DFT results

CdI2-type HfTe₂, Sr atom occupying a Hf lattice site, substitution level 1/9 | HSE06+D3(BJ) | density of states within about 0.4 eV of the Fermi level 0.217 states/eV per atom